Relaxed structures from a DFT study of P on B's site at the As core of the 30° Shockley partial in BAs (F-43m)

They can include metastable forms and reference structures, such as a clean host or a free molecule. Learned potentials proposed many of the starting structures, and made any amorphous part.

The defect in the dipole's cell (As288B287P, charge -1, net moment 1 μB), relaxed in r2SCAN:
576
Lattice="18.0959 -16.6167 0.8433 17.1672 16.6167 -0.6945 0 0 13.5337" pbc="T T T"
As 10.551 7.942 -0.258
B 10.548 5.843 -0.216
B 12.528 8.63 -0.16
B 24.26 8.647 -0.212
As 14.533 5.174 -0.096
As 20.405 5.181 -0.087
B 16.489 5.865 -0.08
B 22.341 5.881 -0.135
As 16.468 7.936 -0.098
As 22.322 7.943 -0.147
B 18.422 8.625 -0.097
As 12.544 10.715 -0.144
As 18.425 10.696 -0.078
B 14.521 11.395 -0.084
B 20.375 11.383 -0.1
As 20.396 13.452 -0.052
As 12.631 2.397 -0.038
As 18.523 2.414 -0.007
B 14.585 3.103 -0.026
B 20.454 3.112 -0.039
As 14.566 13.471 -0.021
B 16.54 14.166 0
As 16.676 -0.353 0.102
B 12.794 0.326 0.108
B 18.604 0.341 0.076
As 14.826 -3.121 0.207
B 22.657 -2.408 0.225
As 10.888 -0.387 0.169
B 10.935 -2.468 0.267
As 24.706 -5.853 0.376
B 9.051 -5.282 0.407
As 9.038 -3.253 0.404
As 26.686 -3.021 0.423
As 7.092 -5.925 0.498
B 26.68 -5.135 0.473
B 5.168 -2.479 0.593
As 5.204 -0.387 0.706
B 28.705 -2.377 0.774
B 3.315 0.346 0.787
As 3.426 2.437 0.915
B 5.356 3.126 0.925
As 34.756 -0.356 0.957
B 32.843 0.351 1.009
As 5.543 5.191 1.109
As 28.848 -0.297 1.152
B 29.109 3.185 1.291
As 29.136 5.234 1.319
B 7.548 5.854 1.294
B 25.253 5.917 1.443
As 25.241 7.966 1.449
B 9.562 8.652 1.396
As 9.669 2.327 1.503
As 27.178 2.523 1.485
As 11.57 5.164 1.516
As 23.325 5.198 1.543
B 11.621 3.09 1.632
B 23.364 3.13 1.585
As 17.48 5.176 1.62
B 13.537 5.862 1.577
B 19.424 5.868 1.605
As 13.52 7.942 1.55
As 19.401 7.936 1.59
B 15.486 8.629 1.589
B 21.346 8.627 1.557
As 15.495 10.704 1.609
As 21.344 10.689 1.574
B 17.457 11.393 1.624
B 21.538 0.35 1.734
As 15.598 2.41 1.682
As 21.442 2.422 1.652
B 17.536 3.105 1.671
As 17.495 13.467 1.681
B 19.452 14.163 1.668
As 15.773 -14.174 1.84
B 17.724 -13.474 1.82
As 13.765 -0.361 1.82
As 19.608 -0.349 1.769
As 25.397 -0.295 1.754
B 15.694 0.339 1.783
As 17.783 -11.403 1.89
B 19.744 -10.71 1.902
As 19.77 -8.636 1.937
B 15.863 -7.944 1.94
As 15.851 -5.877 1.935
B 17.797 -5.184 1.922
As 17.756 -3.114 1.879
B 13.844 -2.433 1.896
B 19.7 -2.421 1.874
As 8.048 -0.534 1.869
B 9.886 0.29 1.853
B 13.91 -10.698 1.951
As 13.918 -8.636 1.973
B 21.734 -7.947 1.978
As 21.733 -5.87 1.969
B 11.949 -5.209 1.993
B 23.697 -5.173 2.034
As 11.916 -3.142 1.958
As 23.667 -3.093 1.967
B 25.619 -2.359 2.023
As 25.679 -8.658 2.133
B 10.026 -7.977 2.075
As 10.018 -5.928 2.083
B 8.059 -2.545 2.102
As 27.675 -5.861 2.211
B 6.119 -5.244 2.213
As 6.123 -3.19 2.248
B 27.164 0.571 2.173
B 29.662 -5.198 2.379
As 29.702 -3.116 2.45
B 6.245 0.31 2.379
B 31.705 -2.443 2.523
As 2.368 -0.359 2.479
B 0.449 0.347 2.533
As 6.23 2.374 2.551
As 31.895 -0.357 2.688
B 30.021 0.348 2.772
As 30.073 2.452 2.922
B 28.167 5.925 3.033
B 26.207 3.289 3.138
As 8.571 5.256 3.05
As 26.207 5.294 3.131
As 10.561 7.953 3.132
B 10.579 5.85 3.174
B 22.348 5.879 3.247
As 22.326 7.942 3.236
B 12.537 8.638 3.228
B 24.269 8.634 3.171
As 12.545 10.723 3.244
As 24.328 2.46 3.28
P 8.438 2.912 3.342
B 20.46 3.11 3.342
As 14.543 5.175 3.288
As 20.41 5.18 3.295
B 16.495 5.867 3.303
As 16.472 7.939 3.285
B 18.426 8.629 3.286
As 18.431 10.701 3.305
B 14.521 11.4 3.304
B 20.384 11.391 3.283
As 20.414 13.463 3.333
B 24.363 0.369 3.393
As 12.674 2.399 3.36
As 18.529 2.414 3.374
B 14.613 3.101 3.353
As 14.562 13.475 3.371
B 16.535 14.167 3.391
As 18.67 -14.177 3.501
B 20.634 -13.48 3.508
As 16.692 -0.352 3.481
As 22.48 -0.337 3.464
B 12.776 0.325 3.503
B 18.624 0.343 3.455
B 14.837 -13.465 3.564
As 14.873 -11.396 3.621
As 20.711 -11.407 3.592
B 16.822 -10.706 3.597
B 22.688 -10.721 3.65
As 16.838 -8.636 3.626
B 18.791 -7.946 3.628
As 18.782 -5.874 3.622
B 14.871 -5.189 3.628
B 20.737 -5.184 3.643
As 14.832 -3.121 3.588
As 20.696 -3.113 3.591
B 16.768 -2.424 3.56
B 22.642 -2.407 3.613
As 10.849 -0.392 3.578
As 11.004 -8.647 3.743
As 22.72 -8.639 3.686
B 12.944 -7.949 3.678
As 12.932 -5.888 3.673
B 10.935 -2.461 3.653
B 24.696 -7.953 3.794
As 24.708 -5.856 3.761
B 9.04 -5.242 3.791
As 9.02 -3.182 3.789
As 26.7 -3.035 3.8
As 7.095 -5.925 3.88
B 26.686 -5.142 3.854
B 5.198 -2.468 3.984
B 27.227 0.566 3.996
B 28.733 -2.394 4.135
As 5.301 -0.381 4.089
B 3.379 0.339 4.17
As 3.51 2.427 4.349
As 34.739 -0.356 4.369
As 28.982 -0.32 4.412
B 32.818 0.35 4.423
B 5.489 3.097 4.374
As 5.58 5.18 4.499
B 29.128 3.194 4.64
As 27.21 2.515 4.715
As 29.142 5.239 4.692
B 7.568 5.863 4.714
B 9.566 8.659 4.786
As 11.605 5.161 4.918
As 23.322 5.199 4.935
B 25.251 5.92 4.855
As 13.531 7.945 4.935
As 25.241 7.968 4.853
B 21.348 8.628 4.94
As 25.525 -0.28 5.014
As 21.437 2.423 5.044
B 23.357 3.133 4.976
As 17.484 5.177 5.004
B 13.557 5.87 4.963
B 19.427 5.869 4.987
As 19.403 7.937 4.973
B 15.493 8.632 4.973
As 15.501 10.705 4.992
As 21.346 10.691 4.958
B 17.463 11.395 5.006
B 19.459 14.165 5.048
B 21.519 0.35 5.143
As 9.951 2.298 5.138
As 15.61 2.411 5.073
B 11.793 3.091 5.079
B 17.544 3.106 5.057
As 17.502 13.467 5.062
As 15.771 -14.174 5.235
B 17.727 -13.474 5.218
As 13.785 -0.364 5.194
As 19.597 -0.349 5.172
B 15.707 0.339 5.16
As 17.784 -11.402 5.279
B 13.913 -10.694 5.331
B 19.747 -10.711 5.291
As 19.772 -8.636 5.323
B 15.864 -7.943 5.324
As 15.851 -5.876 5.319
B 17.796 -5.184 5.306
As 11.925 -3.147 5.338
As 17.754 -3.114 5.264
As 23.68 -3.082 5.345
B 13.851 -2.436 5.276
B 19.697 -2.421 5.261
B 9.905 0.263 5.306
As 13.919 -8.634 5.356
B 21.738 -7.946 5.365
As 21.738 -5.867 5.353
B 11.952 -5.212 5.373
B 23.704 -5.167 5.416
B 25.645 -2.346 5.386
As 25.687 -8.654 5.528
B 10.026 -7.978 5.452
As 10.02 -5.931 5.454
B 8.066 -2.545 5.53
As 27.674 -5.855 5.599
B 6.122 -5.244 5.598
As 6.131 -3.191 5.641
B 29.657 -5.189 5.769
As 29.69 -3.104 5.845
As 8.08 -0.535 5.808
B 6.266 0.337 5.805
B 31.687 -2.435 5.915
As 2.396 -0.359 5.851
B 0.48 0.348 5.906
As 31.798 -0.343 6.103
As 6.574 2.396 6.055
B 29.849 0.382 6.194
As 30.023 2.465 6.312
As 8.599 5.125 6.44
B 28.172 5.911 6.414
B 8.655 3.013 6.526
B 26.266 3.119 6.509
As 26.241 5.203 6.507
As 10.562 7.947 6.51
B 10.571 5.852 6.552
B 22.342 5.881 6.632
As 22.323 7.944 6.62
B 12.536 8.636 6.607
B 24.262 8.647 6.555
As 12.548 10.719 6.623
B 24.513 0.381 6.741
As 24.349 2.442 6.655
B 20.456 3.112 6.729
As 14.556 5.178 6.679
As 20.406 5.182 6.681
B 16.503 5.871 6.69
As 16.476 7.942 6.67
B 18.429 8.631 6.67
As 18.432 10.702 6.689
B 14.524 11.398 6.683
B 20.384 11.391 6.667
As 14.568 13.473 6.747
As 20.41 13.463 6.716
As 22.561 -0.337 6.824
B 18.606 0.342 6.845
As 12.744 2.403 6.778
As 18.526 2.414 6.764
B 14.659 3.106 6.773
B 16.541 14.167 6.768
As 18.692 -14.177 6.888
B 20.661 -13.48 6.9
B 16.765 -2.425 6.946
As 16.681 -0.354 6.871
B 12.832 0.323 6.886
B 14.814 -13.471 6.952
As 14.864 -11.399 7.006
As 20.726 -11.407 6.976
B 16.818 -10.708 6.982
B 22.707 -10.729 7.034
As 16.836 -8.636 7.01
B 18.792 -7.945 7.012
As 18.784 -5.873 7.005
B 14.868 -5.19 7.013
B 20.741 -5.182 7.025
As 14.829 -3.122 6.975
As 20.703 -3.108 6.972
B 10.96 -2.489 7.05
B 22.656 -2.407 6.992
As 10.937 -0.422 6.968
As 10.999 -8.651 7.127
As 22.727 -8.643 7.07
B 12.941 -7.953 7.062
As 12.928 -5.89 7.059
As 24.707 -5.853 7.147
B 24.7 -7.949 7.182
B 9.056 -5.288 7.171
B 26.681 -5.133 7.241
As 9.054 -3.262 7.168
As 26.686 -3.02 7.19
As 7.095 -5.926 7.264
B 5.188 -2.461 7.364
B 28.704 -2.376 7.54
As 5.252 -0.358 7.482
B 3.351 0.35 7.564
As 34.759 -0.356 7.726
As 3.553 2.433 7.728
B 32.845 0.351 7.777
B 5.579 3.105 7.774
As 28.847 -0.296 7.918
As 5.599 5.183 7.891
B 29.105 3.186 8.056
As 29.134 5.235 8.086
B 7.588 5.846 8.075
B 25.253 5.917 8.21
As 25.242 7.965 8.216
B 9.568 8.658 8.162
As 9.677 2.353 8.312
As 27.175 2.524 8.251
As 11.58 5.164 8.285
As 23.325 5.197 8.31
B 13.543 5.866 8.343
As 13.524 7.944 8.317
B 21.348 8.627 8.325
As 21.346 10.69 8.34
As 21.443 2.423 8.421
B 11.643 3.086 8.38
B 23.364 3.13 8.353
As 17.486 5.177 8.393
B 19.428 5.87 8.375
As 19.404 7.937 8.358
B 15.488 8.631 8.356
As 15.497 10.706 8.376
B 17.459 11.395 8.39
As 17.497 13.469 8.446
B 19.455 14.165 8.432
As 19.609 -0.348 8.538
As 25.396 -0.295 8.521
B 21.538 0.35 8.502
As 15.625 2.411 8.474
B 17.554 3.106 8.456
As 15.777 -14.174 8.61
B 17.732 -13.474 8.593
As 17.757 -3.114 8.647
B 19.701 -2.42 8.641
As 8.084 -0.559 8.591
As 13.78 -0.366 8.598
B 9.905 0.298 8.605
B 15.706 0.338 8.559
As 17.788 -11.402 8.659
B 13.908 -10.697 8.717
B 19.752 -10.711 8.671
As 13.917 -8.635 8.74
As 19.773 -8.637 8.705
B 15.862 -7.943 8.707
B 21.739 -7.95 8.747
As 15.851 -5.876 8.702
As 21.735 -5.871 8.736
B 17.797 -5.183 8.689
As 11.926 -3.155 8.736
As 23.667 -3.093 8.734
B 13.851 -2.438 8.669
B 10.026 -7.978 8.842
B 11.953 -5.217 8.766
B 23.698 -5.172 8.802
B 25.619 -2.359 8.79
As 25.697 -8.668 8.902
As 10.019 -5.931 8.852
B 8.072 -2.56 8.861
B 27.163 0.571 8.939
As 27.678 -5.858 8.977
B 6.122 -5.244 8.979
As 6.132 -3.191 9.014
B 29.663 -5.195 9.145
As 29.703 -3.115 9.216
As 2.378 -0.357 9.242
B 6.335 0.318 9.181
B 31.704 -2.442 9.289
B 0.456 0.348 9.296
As 31.893 -0.357 9.453
B 30.018 0.348 9.537
As 6.554 2.385 9.491
As 30.068 2.452 9.685
As 8.579 5.13 9.825
B 28.166 5.926 9.8
B 8.58 3.022 9.883
B 26.206 3.29 9.905
As 26.206 5.294 9.898
B 10.558 5.848 9.932
As 10.555 7.946 9.892
B 24.269 8.633 9.938
As 24.328 2.46 10.048
B 22.349 5.878 10.015
As 22.326 7.941 10.004
B 12.529 8.635 9.992
As 12.543 10.72 10.01
B 20.383 11.39 10.049
As 12.638 2.396 10.117
B 14.592 3.101 10.128
B 20.466 3.11 10.116
As 14.535 5.174 10.057
As 20.412 5.18 10.065
B 16.49 5.866 10.072
As 16.47 7.938 10.053
B 18.424 8.628 10.053
As 18.43 10.7 10.071
B 14.519 11.398 10.07
As 14.56 13.474 10.136
As 20.413 13.462 10.097
As 22.48 -0.336 10.231
B 18.627 0.342 10.227
B 24.363 0.369 10.161
As 18.537 2.414 10.151
B 16.533 14.166 10.155
As 18.69 -14.177 10.263
B 14.829 -13.464 10.325
B 20.672 -13.48 10.273
B 16.77 -2.425 10.33
As 10.833 -0.388 10.336
As 16.696 -0.353 10.254
B 12.764 0.325 10.269
As 14.871 -11.396 10.385
As 20.726 -11.406 10.358
B 16.819 -10.704 10.36
B 22.707 -10.727 10.416
As 16.836 -8.634 10.391
B 12.945 -7.951 10.448
B 18.79 -7.943 10.392
As 12.933 -5.892 10.445
As 18.782 -5.873 10.388
B 14.871 -5.19 10.398
B 20.737 -5.183 10.408
As 14.834 -3.123 10.36
As 20.696 -3.112 10.357
B 10.93 -2.46 10.421
B 22.642 -2.406 10.38
As 11.003 -8.647 10.512
As 22.729 -8.642 10.451
As 24.711 -5.858 10.527
B 24.704 -7.957 10.557
As 7.094 -5.928 10.647
B 9.039 -5.244 10.559
B 26.687 -5.141 10.62
As 9.017 -3.185 10.558
As 26.701 -3.034 10.566
B 5.198 -2.469 10.746
B 27.226 0.566 10.762
B 28.733 -2.394 10.902
As 5.308 -0.38 10.853
B 3.382 0.34 10.93
As 34.736 -0.357 11.129
As 3.529 2.427 11.11
As 28.981 -0.32 11.179
B 32.815 0.349 11.184
B 5.536 3.105 11.166
As 5.585 5.185 11.275
B 29.127 3.194 11.406
As 27.209 2.515 11.482
As 29.141 5.238 11.459
B 7.573 5.848 11.461
B 9.563 8.656 11.547
B 25.252 5.921 11.623
As 25.241 7.968 11.621
As 9.615 2.349 11.686
B 23.361 3.133 11.745
As 11.561 5.159 11.666
As 23.323 5.199 11.703
B 13.53 5.859 11.726
As 13.518 7.938 11.699
As 19.4 7.934 11.74
B 15.484 8.626 11.739
B 21.345 8.624 11.707
As 21.341 10.685 11.724
As 25.526 -0.28 11.781
As 15.589 2.411 11.837
As 21.442 2.423 11.814
B 11.595 3.078 11.757
B 17.533 3.105 11.826
As 17.479 5.175 11.771
B 19.424 5.867 11.755
As 15.495 10.701 11.758
B 17.458 11.39 11.772
As 17.496 13.463 11.826
B 19.452 14.16 11.811
As 19.599 -0.35 11.941
B 15.697 0.339 11.928
B 21.521 0.35 11.911
As 15.762 -14.174 11.99
B 17.711 -13.473 11.965
As 17.781 -11.401 12.038
B 19.744 -10.706 12.047
As 17.756 -3.115 12.033
B 13.845 -2.433 12.044
B 19.698 -2.421 12.029
As 13.771 -0.361 11.96
B 9.805 0.298 12.008
B 13.912 -10.695 12.097
As 13.919 -8.635 12.124
As 19.77 -8.632 12.084
B 15.864 -7.943 12.091
B 21.737 -7.942 12.125
As 15.851 -5.877 12.087
As 21.737 -5.865 12.116
B 11.949 -5.209 12.141
B 17.797 -5.184 12.074
As 11.917 -3.142 12.104
As 23.681 -3.082 12.111
B 10.025 -7.977 12.221
As 10.018 -5.929 12.224
B 23.704 -5.166 12.18
B 25.645 -2.346 12.153
As 25.69 -8.666 12.286
B 8.045 -2.552 12.298
As 27.673 -5.858 12.364
B 6.116 -5.252 12.364
As 6.117 -3.202 12.405
B 29.656 -5.191 12.535
As 29.69 -3.105 12.612
As 8.04 -0.548 12.588
As 2.382 -0.364 12.606
B 6.226 0.326 12.588
B 31.686 -2.436 12.681
B 0.469 0.347 12.663
As 31.797 -0.343 12.868
As 6.473 2.391 12.877
B 29.849 0.381 12.959
As 30.022 2.464 13.077
As 8.562 5.131 13.21
B 28.174 5.911 13.181
B 8.522 3.028 13.271
B 26.269 3.119 13.277
As 26.242 5.203 13.275
As 24.352 2.442 13.423
B 24.514 0.381 13.508
As 18.658 -14.176 13.627
B 20.601 -13.474 13.625
As 22.563 -0.337 13.591
B 14.813 -13.472 13.714
As 20.707 -11.403 13.731
B 16.817 -10.708 13.745
As 20.704 -3.108 13.739
B 16.763 -2.424 13.711
As 14.864 -11.4 13.771
B 22.685 -10.713 13.789
As 16.836 -8.637 13.775
As 22.718 -8.634 13.829
B 12.941 -7.952 13.829
B 18.791 -7.945 13.776
As 12.927 -5.889 13.825
As 18.785 -5.873 13.771
B 14.867 -5.19 13.779
B 20.741 -5.182 13.791
As 10.999 -8.651 13.894
B 24.694 -7.949 13.936
